breakup of surface-bound Mo(C6H6) into surface-bound Mo and C6H6 fragments on (110)-oriented molybdenum predosed with oxygen to a surface density of 10.7 atoms/nm², cell cross-section 1.12 nm^2 by harmonic transition-state theory on RPBE//rev-vdW-DF2 (remark: the layer has a lower arrangement that the search missed; only an estimate, as no saddle converged) -> log10 kf(200 °C) in s⁻¹ -8.7, log10 kf(300 °C) in s⁻¹ -4.8, log10 kf(400 °C) in s⁻¹ -2.1
acac* + N2H4* → Hacac* + NH2NH* on Ru(10-15), Hacac: acetylacetone (enol), acac: acetylacetonate by harmonic transition-state theory on r2SCAN+rVV10//rev-vdW-DF2 (remark: the same calculation in rev-vdW-DF2 missed its lab check on barriers) -> 200 °C forward rate constant per site at unit coverages, log10(k/s⁻¹) 7.0, 300 °C forward rate constant per site at unit coverages, log10(k/s⁻¹) 8.0, 400 °C forward rate constant per site at unit coverages, log10(k/s⁻¹) 8.7, log10 kb (s⁻¹ per site, unit coverages) at 300 °C 9.1